| crystal | symmetry | system | experiment | theory | result |
|---|---|---|---|---|---|
| MgCdTeSe | Cc | - | - | r2SCAN | CBM effective mass 0.16 m₀ |
| strontium stannate (SrSnO₃) | Imma | Ba incorporated on the Sr sublattice (BaSr), 25% Ba substitution | - | r2SCAN | cell parameter a 5.762 Å; unit-cell parameter b 8.114 Å; c 5.799 Å; average of the 5 shortest interatomic distances from the doping site 2.724 Å; relative change in volume per atom 1.653 % |
| SrH₁₂O₆Cl₂ | P321 | Br incorporated on the Cl sublattice (BrCl), 1/4 substitution | - | PBEsol | substitution energy 0.36 eV |
| HoCu₂Si₂ | I4/mmm | - | ordered moment = 6.5 μB (for Ho, neutron diffraction) | r2SCAN | density of states N(E) averaged over approximately EF ± 0.2 eV 0.534 states/eV per atom; spin polarisation in the vicinity of the Fermi level -57.79 %; highest spin magnetic moment among all atomic sites 3.850 μB |